First-principles data

We ran r²SCAN shifted to the HSE06 gap on LaAc(BO3)2 (C2/c) and found that its refractive index at long wavelengths is 1.79, its electronic permittivity is 3.20, its refractive index at 589 nm is 1.81, its birefringence at long wavelengths is 0.068, its birefringence at 589 nm is 0.071 and its Abbe number is 59.

We ran r²SCAN+rVV10 shifted to the HSE06 gap on LaY2ScSe6 (R3) and found that its refractive index at long wavelengths is 2.55, its electronic permittivity is 6.49, its refractive index at 589 nm is 2.78, its birefringence at long wavelengths is 0.021, its birefringence at 589 nm is 0.015 and its Abbe number is 7.7.

We ran r²SCAN shifted to the HSE06 gap on AgCrSe2 (R-3m) and found that its refractive index at long wavelengths is 2.97, its electronic permittivity is 8.84, its refractive index at 589 nm is 3.55, its birefringence at long wavelengths is 0.079, its birefringence at 589 nm is 0.133 and its onset of direct absorption at 1 per μm is 1.87 eV.

When K2LiIrCl6 (P-3m1) is calculated with r²SCAN+rVV10 shifted to the HSE06 gap, the refractive index at long wavelengths is 1.80, the electronic permittivity is 3.25, the refractive index at 589 nm is 1.84, the birefringence at long wavelengths is 0.006, the birefringence at 589 nm is 0.006 and the Abbe number is 32.

When K5NbO4Cl2 (Amm2) is calculated with r²SCAN shifted to the HSE06 gap, the refractive index at long wavelengths is 1.63, the electronic permittivity is 2.65, the refractive index at 589 nm is 1.65, the birefringence at long wavelengths is 0.010, the birefringence at 589 nm is 0.011 and the Abbe number is 42.

We ran r²SCAN shifted to the HSE06 gap on CsPuTeO6 (Imma) and found that its refractive index at long wavelengths is 2.02, its electronic permittivity is 4.07, its refractive index at 589 nm is 2.16, its birefringence at long wavelengths is 0.175, its birefringence at 589 nm is 0.342 and its onset of direct absorption at 1 per μm is 2.27 eV.

We ran r²SCAN+rVV10 shifted to the HSE06 gap on C8H16N2O3 (P-1) and found that its refractive index at long wavelengths is 1.60, its electronic permittivity is 2.56, its refractive index at 589 nm is 1.62, its birefringence at long wavelengths is 0.105, its birefringence at 589 nm is 0.114 and its Abbe number is 56.

When KP2HS6 (C2/c) is calculated with r²SCAN+rVV10 shifted to the HSE06 gap, the refractive index at long wavelengths is 2.14, the electronic permittivity is 4.58, the refractive index at 589 nm is 2.24, the birefringence at long wavelengths is 0.209, the birefringence at 589 nm is 0.228 and the Abbe number is 16.

When C13H22O (P21) is calculated with r²SCAN+rVV10 shifted to the HSE06 gap, the refractive index at long wavelengths is 1.60, the electronic permittivity is 2.55, the refractive index at 589 nm is 1.61, the birefringence at long wavelengths is 0.048, the birefringence at 589 nm is 0.051 and the Abbe number is 67.

When TbLuCu2O2Se2 (P4mm) is calculated with r²SCAN shifted to the HSE06 gap, the refractive index at long wavelengths is 2.61, the electronic permittivity is 6.81, the refractive index at 589 nm is 2.81, the birefringence at long wavelengths is 0.082, the birefringence at 589 nm is 0.153 and the onset of direct absorption at 1 per μm is 2.33 eV.

We ran r²SCAN shifted to the HSE06 gap on Zn3Al2Cr12Se24 (I-4m2) and found that its refractive index at long wavelengths is 3.03, its electronic permittivity is 9.21, its refractive index at 589 nm is 3.68, its birefringence at long wavelengths is 0.003, its birefringence at 589 nm is 0.082 and its onset of direct absorption at 1 per μm is 1.56 eV.

When Zn3PAt3 (Pm) is calculated with r²SCAN+rVV10 shifted to the HSE06 gap, the refractive index at long wavelengths is 2.53, the electronic permittivity is 6.40, the refractive index at 589 nm is 2.78, the birefringence at long wavelengths is 0.051, the birefringence at 589 nm is 0.064 and the onset of direct absorption at 1 per μm is 2.24 eV.

When CaGeF6 (R-3) is calculated with r²SCAN shifted to the HSE06 gap, the refractive index at long wavelengths is 1.39, the electronic permittivity is 1.94, the refractive index at 589 nm is 1.40, the birefringence at long wavelengths is 0.002, the birefringence at 589 nm is 0.002 and the Abbe number is 110.

When K2AcNpTe4 (P2/m) is calculated with r²SCAN+rVV10 shifted to the HSE06 gap, the refractive index at long wavelengths is 2.40, the electronic permittivity is 5.75, the refractive index at 589 nm is 2.67, the birefringence at long wavelengths is 0.196, the birefringence at 589 nm is 0.377 and the onset of direct absorption at 1 per μm is 2.32 eV.

We ran r²SCAN+rVV10 shifted to the HSE06 gap on C10H16Br4Se (C2/c) and found that its refractive index at long wavelengths is 1.88, its electronic permittivity is 3.55, its refractive index at 589 nm is 1.95, its birefringence at long wavelengths is 0.336, its birefringence at 589 nm is 0.438 and its Abbe number is 17.

When PuCl4F (I4/m) is calculated with r²SCAN+rVV10 shifted to the HSE06 gap, the refractive index at long wavelengths is 2.03, the electronic permittivity is 4.13, the refractive index at 589 nm is 2.27, the birefringence at long wavelengths is 0.514, the birefringence at 589 nm is 0.759 and the onset of direct absorption at 1 per μm is 2.31 eV.

We ran r²SCAN shifted to the HSE06 gap on SrB2S3O13 (Pnma) and found that its refractive index at long wavelengths is 1.60, its electronic permittivity is 2.57, its refractive index at 589 nm is 1.61, its birefringence at long wavelengths is 0.006, its birefringence at 589 nm is 0.006 and its Abbe number is 91.

We ran r²SCAN shifted to the HSE06 gap on Ba2B10O17 (P-1) and found that its refractive index at long wavelengths is 1.63, its electronic permittivity is 2.65, its refractive index at 589 nm is 1.64, its birefringence at long wavelengths is 0.057, its birefringence at 589 nm is 0.059 and its Abbe number is 82.

We ran r²SCAN shifted to the HSE06 gap on RhSi2O(PO4)3 (P321) and found that its refractive index at long wavelengths is 1.62, its electronic permittivity is 2.62, its refractive index at 589 nm is 1.64, its birefringence at long wavelengths is 0.014, its birefringence at 589 nm is 0.016 and its Abbe number is 54.

We ran r²SCAN+rVV10 shifted to the HSE06 gap on Ca2ZnSbP (P21/m) and found that its refractive index at long wavelengths is 3.05, its electronic permittivity is 9.30, its refractive index at 589 nm is 4.06, its birefringence at long wavelengths is 0.395, its birefringence at 589 nm is 0.791 and its onset of direct absorption at 1 per μm is 1.98 eV.

We ran r²SCAN+rVV10 shifted to the HSE06 gap on K2Tb2ZrS6 (C2/m) and found that its refractive index at long wavelengths is 2.25, its electronic permittivity is 5.08, its refractive index at 589 nm is 2.40, its birefringence at long wavelengths is 0.184, its birefringence at 589 nm is 0.249 and its Abbe number is 10.

When La3Ga2CrO9 (P-3m1) is calculated with r²SCAN+U shifted to the HSE06 gap, the refractive index at long wavelengths is 2.14, the electronic permittivity is 4.57, the refractive index at 589 nm is 2.19, the birefringence at long wavelengths is 0.001, the birefringence at 589 nm is 0.001 and the Abbe number is 34.

We ran r²SCAN+rVV10 shifted to the HSE06 gap on CaSnSe3 (R-3) and found that its refractive index at long wavelengths is 2.79, its electronic permittivity is 7.79, its refractive index at 589 nm is 3.55, its birefringence at long wavelengths is 0.071, its birefringence at 589 nm is 0.061 and its onset of direct absorption at 1 per μm is 1.85 eV.

When K3Sm2TbSe6 (C2/m) is calculated with r²SCAN+rVV10 shifted to the HSE06 gap, the refractive index at long wavelengths is 2.29, the electronic permittivity is 5.25, the refractive index at 589 nm is 2.44, the birefringence at long wavelengths is 0.134, the birefringence at 589 nm is 0.186 and the Abbe number is 10.